Calculated properties

compound; functional; remark; Gibbs adsorption energy within the harmonic approximation at 200 °C and 10 Pa [eV]; Gibbs adsorption energy within the harmonic approximation at 300 °C and 10 Pa [eV]; Gibbs adsorption energy within the harmonic approximation at 400 °C and 10 Pa [eV]
BH2OH on the (110) surface of molybdenum; optB88-vdW//rev-vdW-DF2; the same calculation in rev-vdW-DF2 missed its lab check on binding energies; -0.76; -0.49; -0.22
AlHCl2 adsorbed on the (110) facet of Al3Ti with Al as the terminating layer; RPBE//rev-vdW-DF2; the same calculation in rev-vdW-DF2 missed its lab check on binding energies; 0.04; 0.29; 0.55
SiH3F on Si-terminated hexagonal MoSi2(10-11); r2SCAN+rVV10//rev-vdW-DF2; the same calculation in rev-vdW-DF2 missed its lab check on binding energies; 0.78; 0.98; 1.18
cyclic C(CH2CH3)CH2CH2CHCHCH adsorbed on the Ru(10-15) surface; rev-vdW-DF2; this method missed its lab check on binding energies; -1.79; -1.49; -1.20
CH3F on the (211) surface of rhodium; r2SCAN+rVV10//rev-vdW-DF2; "the same calculation in rev-vdW-DF2 missed its lab check on binding energies; the slab's lower magnetic state isn't used"; 0.52; 0.71; 0.91
Nb(N(CH3)2)5* on Si-terminated NbSi2(10-12); optB88-vdW//rev-vdW-DF2; the same calculation in rev-vdW-DF2 missed its lab check on binding energies; 0.27; 0.56; 0.85
SiH2F2 adsorbed on Si-terminated CoSi2(111); rev-vdW-DF2; this method missed its lab check on binding energies; 0.87; 1.08; 1.29
atomic Br adsorbed on Si-terminated C49-TiSi2(021) (axes a < c < b); RPBE//rev-vdW-DF2; the same calculation in rev-vdW-DF2 missed its lab check on binding energies; -1.72; -1.51; -1.30
SiHF3 on a NiSi(010) surface terminated by both Ni and Si atoms (indexed with b < a < c); rev-vdW-DF2; "this method missed its lab check on binding energies; some starts fell apart, so it may be short-lived"; 0.76; 1.00; 1.23
CH3OH(ads) on nitrogen-terminated ε-TaN(10-11); RPBE//rev-vdW-DF2; the same calculation in rev-vdW-DF2 missed its lab check on binding energies; 0.36; 0.60; 0.83
AlH2(N(CH3)2) adsorbed on Al-terminated θ-CuAl2(001); r2SCAN+rVV10//rev-vdW-DF2; "the same calculation in rev-vdW-DF2 missed its lab check on binding energies; some starts fell apart, so it may be short-lived"; -1.16; -0.88; -0.60
Al(CH3CH(CH2)CH3)F2 on the Al/Ni-terminated NiAl(110) surface; rev-vdW-DF2; this method missed its lab check on binding energies; -0.50; -0.21; 0.07